## CsTcO2HF2 in P2_1/m
r2SCAN results
largest atomic moment: 1.23 μB
magnetisation: 0.00 T

## UPt2Si2 in P4/nmm
PBEsol results
largest atomic moment: 1.99 μB
magnetisation: 0.00 T
size of the spin polarisation at Fermi level: 0.0 %
lead of parallel spins over the best other order: -9 meV per magnetic atom
measured: ordered moment 1.67 μB (for U)